Relaxed structures from a DFT study of interstitial H near the interface of HfO2 on In-terminated InAs(001)

They can include metastable forms and reference structures, such as a clean host or a free molecule. Learned potentials proposed many of the starting structures, and made any amorphous part.

A periodic cell (As80H5Hf84In96O190, charge -1), relaxed in HSE06:
455
Lattice="12.2171 12.2171 0 -12.2171 12.2171 0 -0.5656 0.4822 28.2393" pbc="T T T"
O -11.312 12.967 0.046
O 0.904 12.965 0.046
In -6.309 15.51 0.23
In 5.907 15.51 0.232
In -0.159 2.766 0.256
In -0.163 14.982 0.255
In -3.609 6.888 0.416
In -3.609 19.104 0.415
In -2.909 11.898 0.456
In 9.309 11.897 0.456
In -9.343 12.337 0.746
In 2.872 12.336 0.747
In 2.733 6.539 0.778
In 2.729 18.758 0.778
As -1.567 7.961 1.626
As -1.566 20.177 1.624
As 1.211 4.634 1.744
As -4.843 4.912 1.736
As 1.208 16.851 1.743
As -4.843 17.13 1.735
As -4.852 10.798 1.79
As 7.366 10.796 1.79
As -7.702 8.03 1.871
As 4.517 8.029 1.872
As -1.831 13.833 1.856
As 10.387 13.833 1.856
As -7.645 13.908 1.933
As 4.572 13.907 1.935
As 1.319 10.707 2.045
As 1.319 22.924 2.042
In -0.321 6.233 3.226
In -0.325 18.447 3.225
In 2.899 3.239 3.274
In -3.198 9.291 3.264
In 9.02 9.286 3.261
In -3.355 15.506 3.276
In 2.895 15.454 3.272
In 8.865 15.507 3.277
In -6.333 6.344 3.379
In 5.886 6.343 3.382
In -6.241 12.335 3.438
In 5.974 12.33 3.44
In -0.217 12.35 3.385
In 12.004 12.352 3.383
In 2.898 9.28 3.522
In 2.899 21.5 3.521
As 1.357 1.707 4.821
As -1.775 4.73 4.835
As 1.275 7.681 4.842
As 1.353 13.927 4.82
As -1.777 16.944 4.837
As 1.276 19.896 4.838
As 4.346 4.786 4.858
As -4.738 7.825 4.857
As 7.488 7.822 4.861
As -1.773 10.841 4.881
As 10.446 10.839 4.877
As -4.763 13.942 4.894
As 7.456 13.938 4.894
As 4.346 17 4.856
As -7.791 10.858 4.976
As 4.426 10.853 4.979
In -0.18 3.22 6.344
In -0.192 15.426 6.35
In -0.2 21.502 6.341
In 2.807 6.248 6.429
In -3.268 6.272 6.385
In -6.248 9.318 6.442
In -0.203 9.285 6.351
In 5.968 9.308 6.443
In -9.367 12.417 6.402
In -3.255 12.387 6.42
In 2.834 12.405 6.397
In 8.965 12.381 6.418
In -6.34 15.461 6.379
In 5.876 15.456 6.375
In -3.273 18.476 6.393
In 2.805 18.461 6.424
As -1.685 1.683 7.889
As -1.747 7.794 7.9
As 4.387 7.777 7.905
As 1.336 10.819 7.872
As -1.682 13.89 7.9
As 4.344 13.943 7.919
As -7.877 13.963 7.933
As -4.832 16.994 7.917
As 7.394 16.99 7.901
As -1.717 19.99 7.899
As 4.376 20 7.898
As 1.355 23.019 7.868
As 1.276 4.745 7.956
As -4.741 10.841 7.976
As 7.479 10.837 7.979
As 1.274 16.961 7.955
In -3.226 3.255 9.344
In -3.239 15.453 9.341
In -9.335 9.308 9.447
In 2.865 9.303 9.426
In -0.266 12.237 9.43
In -6.341 12.391 9.394
In 5.859 12.369 9.403
In -0.179 24.529 9.381
In 2.852 3.288 9.501
In -0.225 6.329 9.472
In 5.837 6.255 9.499
In -3.163 9.338 9.524
In 2.81 15.444 9.472
In -0.222 18.52 9.499
In 5.873 18.505 9.462
In -3.208 21.473 9.486
As -4.758 13.926 10.823
As 7.449 13.935 10.798
As -10.936 13.888 10.899
As 1.256 13.851 10.892
As -1.805 4.804 10.955
As -4.801 7.79 10.997
As 1.309 7.856 10.98
As -7.794 10.815 10.962
As 4.421 10.791 10.964
As -1.806 16.998 10.963
As 4.296 17.038 11.001
As -4.788 19.972 11.014
As 1.333 20.052 11.033
As -1.562 22.922 10.97
As 4.242 4.889 11.091
As -1.467 10.59 11.084
In -3.197 12.225 12.102
In 8.972 12.29 12.164
In -6.255 15.534 12.28
In 5.978 15.513 12.312
In -0.284 3.202 12.37
In 2.818 12.338 12.365
In -9.395 12.352 12.374
In -0.284 15.394 12.379
In -3.332 6.27 12.576
In -6.265 9.323 12.58
In 5.992 9.328 12.576
In -3.29 18.481 12.606
In 2.792 18.554 12.632
In 2.652 6.493 12.806
In -0.022 21.56 12.753
In 0.328 8.957 13.224
As -7.732 13.899 13.657
As -1.989 13.88 13.716
As 4.486 13.882 13.658
As 10.233 13.918 13.73
As -4.525 10.847 13.876
As 7.722 10.836 13.896
As 1.207 4.58 14.039
As 1.24 16.818 14.005
H 1.433 7.756 14.124
As -4.87 16.876 14.111
As 7.335 16.888 14.117
As -1.779 7.627 14.228
As -7.92 7.948 14.177
As 4.398 7.977 14.209
As -10.712 11.044 14.228
As -1.647 19.884 14.172
As 1.562 11.102 14.296
In -6.239 12.369 15.112
In 5.998 12.367 15.114
In -9.138 15.391 15.22
In 3.083 15.385 15.216
In -0.396 0.427 15.3
In -0.397 12.637 15.302
In -0.743 5.543 15.511
In -3.668 14.933 15.477
In 8.53 14.934 15.499
In -0.692 17.766 15.51
In -6.588 18.288 15.491
In 5.594 18.293 15.479
In -2.894 9.552 15.625
In -2.838 21.724 15.632
In -8.98 9.724 15.942
In 3.261 9.733 15.938
O -1.166 10.793 16.03
O -1.155 23.023 16.039
O -2.158 4.118 16.141
O 3.931 4.904 16.054
O -2.12 16.349 16.112
O 3.917 17.116 16.06
O -7.07 10.825 16.222
O 5.196 10.83 16.235
O -5.535 13.905 16.437
O 6.685 13.917 16.439
O -9.511 13.946 16.596
O 2.71 13.956 16.603
O -0.157 1.972 16.796
O -0.156 14.191 16.795
H 8.251 9.316 16.92
H -3.973 9.355 16.955
O -2.808 13.936 17.189
O 9.414 13.914 17.194
O 1.577 9.273 17.312
O 1.577 21.494 17.307
O 5.633 6.324 17.643
O -1.288 8.347 17.623
O 5.627 18.547 17.632
O -1.29 20.564 17.601
O -0.441 5.363 17.694
O -3.779 6.537 17.666
Hf -0.276 10.099 17.723
O -0.428 17.592 17.686
O -3.775 18.759 17.663
Hf -0.276 22.324 17.73
Hf -1.511 3.219 17.832
O -8.087 9.065 17.806
O 4.133 9.076 17.81
Hf -1.505 15.445 17.819
Hf -10.763 13.91 18.024
Hf 1.452 13.909 18.025
Hf 3.872 5.298 18.059
Hf 3.871 17.518 18.065
Hf -6.534 10.372 18.176
Hf 5.689 10.373 18.181
O -11.423 11.946 18.308
O 0.795 11.948 18.308
Hf -6.369 14.039 18.268
Hf 5.846 14.041 18.274
O -7.514 15.586 18.309
O 4.705 15.59 18.315
O 2.285 3.929 18.546
Hf -1.974 6.72 18.507
O -4.681 11.403 18.528
O 7.542 11.398 18.534
O -7.302 12.295 18.494
O 4.918 12.297 18.5
Hf -1.971 18.941 18.505
O -2.095 10.908 18.61
O 10.124 10.898 18.619
O 2.286 16.15 18.553
O 2.3 6.547 18.689
O 2.298 18.767 18.687
Hf -3.136 12.719 18.798
Hf 9.084 12.714 18.805
Hf -5.135 6.812 18.992
O -5.305 8.89 18.992
O 6.919 8.889 18.992
Hf -5.131 19.03 18.995
Hf 2.577 8.691 19.072
O -2.468 16.805 19.144
Hf 2.579 20.906 19.078
O 0.114 3.089 19.204
O -2.473 4.582 19.154
O 0.112 15.311 19.199
O -4.658 14.253 19.264
O 7.559 14.25 19.266
Hf 0.774 5.164 19.43
Hf 0.775 17.382 19.435
O -2.184 14.341 19.643
O 10.031 14.338 19.65
O 0.465 9.62 19.673
Hf -3.572 9.966 19.715
Hf 8.643 9.965 19.726
O -9.605 13.53 19.672
O 2.613 13.534 19.673
O 0.468 21.834 19.673
O -9.315 10.6 19.76
O 2.904 10.599 19.764
O -3.201 7.784 19.867
O -3.193 20.002 19.868
O 4.357 5.135 20.039
O -0.461 6.851 19.985
O 4.358 17.357 20.042
O -0.46 19.073 19.982
O -4.978 5.085 20.087
O -4.973 17.302 20.084
O -7.885 7.931 20.189
O 4.336 7.928 20.188
O -6.877 10.468 20.238
O 5.343 10.468 20.247
Hf -8.73 15.45 20.218
Hf 3.487 15.45 20.221
Hf -3.747 15.725 20.317
Hf 8.466 15.724 20.323
Hf -11.001 11.498 20.398
Hf 1.214 11.497 20.394
O -7.16 14.117 20.421
O 5.058 14.119 20.424
Hf -7.981 12.139 20.455
Hf 4.236 12.137 20.459
O -0.483 12.531 20.593
O 11.733 12.528 20.595
O -3.211 11.85 20.734
O 9.006 11.847 20.745
O 2.141 4.906 20.982
O 2.142 17.128 20.985
Hf -0.684 2.383 21.109
O 1.834 7.864 21.1
Hf -0.683 14.599 21.105
O 1.834 20.08 21.103
O -2 9.539 21.235
O -1.998 21.754 21.243
Hf -0.062 8.421 21.26
Hf -0.062 20.639 21.265
O -0.292 4.536 21.398
Hf 3.457 6.52 21.405
O -0.29 16.756 21.396
Hf 3.459 18.739 21.411
O -5.343 7.317 21.477
Hf -6.605 8.918 21.497
Hf 5.61 8.915 21.499
O -5.339 19.532 21.472
O -4.548 9.775 21.695
O 7.67 9.771 21.701
O 1.213 2.525 21.846
O -9.578 12.182 21.817
O 2.636 12.184 21.817
O 1.213 14.745 21.844
O -6.42 12.355 21.909
O 5.797 12.357 21.912
O -2.499 3.248 21.988
Hf -3.347 7.967 22.012
O -5.249 15.515 22.026
O -2.496 15.466 21.983
O 6.966 15.518 22.03
Hf -3.346 20.181 22.015
O -3.341 5.868 22.052
Hf -1.651 11.516 22.084
Hf 10.568 11.515 22.09
O -3.34 18.083 22.052
O 0.387 10.45 22.17
O 0.391 22.665 22.171
Hf -5.317 5.318 22.33
O -8.492 15.127 22.264
O 3.724 15.129 22.266
Hf -5.317 17.532 22.326
O -7.221 17.842 22.509
O 4.995 17.84 22.514
Hf -6.71 14.187 22.593
Hf 5.505 14.188 22.597
O -1.057 1.176 22.71
O -1.363 7.461 22.655
O -1.056 13.394 22.707
O -1.362 19.674 22.656
Hf -1.66 5.102 22.811
O -7.993 8.067 22.779
O 4.222 8.066 22.779
Hf -1.659 17.318 22.81
Hf 1.414 4.469 22.874
Hf 1.416 16.687 22.876
O -6.636 10.111 23.234
O 5.579 10.111 23.235
Hf -5.074 11.416 23.168
Hf 7.143 11.416 23.168
Hf -9.896 13.677 23.221
Hf 2.319 13.677 23.221
O 2.724 5.895 23.298
O 2.725 18.112 23.303
O -3.191 12.255 23.415
O 9.027 12.253 23.424
O 0.08 5.631 23.828
O 0.081 17.847 23.829
O -3.616 8.072 23.976
Hf -2.389 14.164 23.988
Hf 9.828 14.166 23.992
O -3.615 20.288 23.978
O -1.143 3.522 24.134
O -1.381 10.63 24.055
O -8.132 13.279 24.091
O -5.517 13.292 24.085
O 4.083 13.28 24.092
O 6.699 13.292 24.087
O -1.143 15.738 24.133
O -1.378 22.846 24.058
O 1.884 3.171 24.316
O -5.352 5.354 24.343
O 1.883 15.388 24.318
O -5.35 17.57 24.34
Hf 4.512 6.164 24.416
Hf 0.715 10.602 24.379
O -11.203 12.647 24.351
O 1.014 12.648 24.352
Hf 4.515 18.379 24.421
Hf 0.718 22.819 24.383
Hf -7.957 9.262 24.56
Hf 4.258 9.263 24.56
O -2.389 5.751 24.682
O 0.377 8.599 24.71
O -9.477 10.589 24.711
O 2.738 10.589 24.711
O -2.388 17.967 24.682
O 0.378 20.814 24.71
Hf -1.631 7.84 24.803
Hf -1.63 20.056 24.805
O -3.837 15.246 24.897
O 8.38 15.246 24.9
O -4.47 10.544 24.971
O 7.745 10.542 24.972
O -6.463 7.827 25.064
O 5.753 7.827 25.062
O 3.182 7.66 25.263
O 3.184 19.877 25.265
O -8.091 16.774 25.403
O 4.126 16.773 25.407
O -1.583 13.167 25.528
O 10.635 13.168 25.53
Hf -0.637 4.82 25.715
Hf -4.741 8.586 25.726
Hf 7.474 8.584 25.726
Hf -2.613 11.208 25.664
Hf 9.602 11.208 25.662
Hf -0.637 17.036 25.715
Hf -3.963 4.88 25.884
Hf -3.964 17.097 25.882
O -2.528 9.138 26.043
Hf -8.313 12.256 25.998
Hf 3.903 12.255 25.999
Hf -5.215 14.044 25.955
Hf 7.001 14.045 25.957
O -2.528 21.355 26.043
Hf 1.341 7.383 26.112
O -7.189 10.436 26.065
O 5.026 10.434 26.066
Hf 1.342 19.598 26.112
O 1.369 5.351 26.184
O -0.688 6.829 26.244
O 1.369 17.567 26.185
O -0.687 19.044 26.245
Hf 2.541 3.684 26.283
O 0.226 11.122 26.33
Hf -11.871 13.231 26.297
Hf 0.345 13.229 26.297
Hf 2.541 15.899 26.285
O 0.232 23.34 26.332
O -9.791 13.673 26.479
O 2.425 13.672 26.481
O 0.263 3.135 26.576
O -4.131 6.761 26.626
O 0.262 15.351 26.576
O -4.131 18.977 26.625
O -3.994 12.717 26.657
O 8.222 12.716 26.659
O -6.933 13.463 26.679
O 5.283 13.463 26.68
O -2.186 4.353 26.965
O -5.316 15.86 26.973
O 6.901 15.86 26.975
O -2.186 16.568 26.964
H 2.876 6.721 27.429
H 2.875 18.937 27.431
O -5.303 8.901 27.666
O 6.914 8.9 27.666
O -2.129 11.178 27.677
O 10.089 11.178 27.676
O 0.993 8.456 27.759
O 0.992 20.673 27.758
O -8.712 11.507 27.865
O 3.505 11.506 27.866
O -8.814 16.282 27.97
O 3.401 16.28 27.973
In -0.396 10.037 28.197
In -7.038 10.118 28.223
In 5.178 10.116 28.224
In -0.396 22.255 28.195
